EuTe in Fm-3m, No. 225 by PBEsol (remark: doubtful) → density of states within about 0.2 eV of the Fermi level 0.731 states/eV per atom, spin polarisation near the Fermi level 83.32 %
(0 1 0) MnP-type NiGe surface, 5.2 Å thin film by PBEsol → density of states within about 0.2 eV of the Fermi level 0.493 states/eV per atom